Simulation summary

| Compound | Symmetry | System | Method | Remark | Result |
|---|---|---|---|---|---|
| zinc-blende InAs | F-43m | F on As's site, in the growth that favours it most, with chemical potentials relative to the elements of -3.79 eV for F and -0.72 eV for As | r²SCAN+rVV10 with HSE06 band edges | a lower state may be missing; not checked against measurements | E_f(q = +2, EF = E_VBM) 0.89 eV; defect formation enthalpy with the Fermi energy at midgap 1.32 eV |
| SiOCH, modeled as methylated amorphous SiO2 with 2.8 Si-CH3 and 1.4 OH per nm² | - | MoCl5 adsorbed on a full inhibitor layer of bis(dimethylamino)dimethylsilane (bound by SiMe2(NMe2)2 + H* → SiC4H12N* + C2H7N; 0.7 per nm²), in-plane cell area 1.45 nm² | HSE06-D3(BJ)//r²SCAN+rVV10 | not checked against measurements; its electronic state is in doubt; one patch of a glass that a learned potential made; the adsorbed precursor is ionized, so this holds only at about one per cell; the slab may have a lower form | adsorption energy of the intact molecule, negative when bound -0.93 eV |
| L10 PtCd | - | - | r²SCAN + SOC | not checked against measurements | ballistic-limit conductance per cross-sectional area, current crossing the (001) plane 0.735 ×10¹⁵ S/m²; ballistic-limit conductance per cross-sectional area, current crossing the (100) plane 0.633 ×10¹⁵ S/m²; ballistic-limit conductance per cross-sectional area, current crossing the (110) plane 0.573 ×10¹⁵ S/m²; ballistic-limit conductance per cross-sectional area, current crossing the (101) plane 0.644 ×10¹⁵ S/m²; ballistic-limit conductance per cross-sectional area, current crossing the (111) plane 0.615 ×10¹⁵ S/m²; mean ballistic G/A, averaged over all planes 0.639 ×10¹⁵ S/m² |
| elementary step SiH2* + * → SiH* + H* on Ir(211) | - | - | harmonic transition-state theory on rev-vdW-DF2 | this method missed its lab check on barriers; the saddle is mainly another motion than the bond's breaking | lg(k_fwd/s⁻¹) at 200 °C 12.2; lg(k_fwd/s⁻¹) at 300 °C 12.2; lg(k_fwd/s⁻¹) at 400 °C 12.3; log10 of the reverse reaction rate per site in s⁻¹ at unit coverages and 300 °C -2.8 |
| one N atom filling a single Mo vacancy 5.0 Å beneath the Si-terminated (112) facet of tetragonal-phase MoSi2 | - | nitrogen relaxes away from the ideal site | rev-vdW-DF2 | this method missed its lab check on pure metals | substitution energy E_sub with NH3 gas minus 3/2 H2 as the N reservoir and solid Mo as the Mo reservoir 4.78 eV |
| carbon–gallium neutral-atom pair in isolation | - | lowest electronic state found, unrestricted calculation | scalar-relativistic r²SCAN | - | ⟨S²⟩ value at R = 0.9 Å 0.76; ⟨S²⟩ value at R = 1 Å 0.75; ⟨S²⟩ value at R = 1.1 Å 0.76; ⟨S²⟩ value at R = 1.2 Å 0.76; ⟨S²⟩ value at R = 1.3 Å 0.82; ⟨S²⟩ value at R = 1.4 Å 0.91 |
| boron–mercury neutral-atom pair in isolation | - | lowest potential curve found, separated-atom asymptote set to zero | scalar-relativistic Hartree-Fock | not checked against measurements | potential energy of interaction with the atoms 0.2 Å apart 6349.4 eV; potential energy of interaction with the atoms 0.25 Å apart 3926.9 eV; potential energy of interaction with the atoms 0.3 Å apart 2588.4 eV; potential energy of interaction with the atoms 0.35 Å apart 1760.5 eV; potential energy of interaction with the atoms 0.4 Å apart 1231.4 eV; potential energy of interaction with the atoms 0.45 Å apart 887.4 eV |
| dissociative electron attachment to gas-phase TeOF3 yielding F⁻ and TeOF2 | - | - | PBE0-D3(BJ)//ωB97X-D3(BJ) | not checked against measurements | 0 K thermochemical limit for the reaction -1.31 eV |